{"compound": "ionizing electron collision that splits a free PdH molecule to give H + Pd⁺ + 2e", "method": "PBE0-D3(BJ)//ωB97X-D3(BJ)", "remark": "not checked against measurements; includes a large, rough spin-orbit shift", "thermodynamic threshold (T = 0 K) [eV]": 10.59}
{"compound": "amorphous GaZnO_x (Ga/Zn = 1/5)", "system": "Ga atom (bonded to 4 O; 3.91 Å from the defect) at an O vacancy (charge 0; the missing O was bonded to 2 Ga and 1 Zn; nearest metals Ga at 1.4 Å, Ga at 1.6 Å, Zn at 1.7 Å, Zn at 3.3 Å and Zn at 3.4 Å)", "method": "LAK on r²SCAN geometries", "remark": "such values missed their lab check; a learned potential made the glass", "⁷¹Ga NMR quadrupolar coupling parameter C_Q [MHz]": -20.0}
{"compound": "amorphous InZnO_x (In/Zn = 1/5)", "system": "O atom (bonded to 4 Zn; 3.31 Å from the defect) at interstitial H (charge +1; as a hydroxyl; nearest metals Zn at 2.4 Å, Zn at 2.5 Å, Zn at 2.6 Å, Zn at 2.6 Å and Zn at 2.7 Å)", "method": "HSE06 on r²SCAN geometries", "remark": "such values missed their lab check; a learned potential made the glass; includes a lasting rearrangement of the glass", "¹⁷O quadrupole coupling constant (C_Q) [MHz]": -2.30}
{"compound": "gas-phase reaction BH2(NHtBu) → BH2 + NHtBu", "method": "ωB97M-V//PBE0-D3(BJ)", "remark": "not checked against measurements", "bond dissociation enthalpy, ΔH_298 [kJ/mol]": 578.4, "reaction Gibbs free energy at 298 K and 1 bar [kJ/mol]": 525, "reaction Gibbs free energy at 500 K and 1 bar [kJ/mol]": 488, "reaction Gibbs free energy at 700 K and 1 bar [kJ/mol]": 450}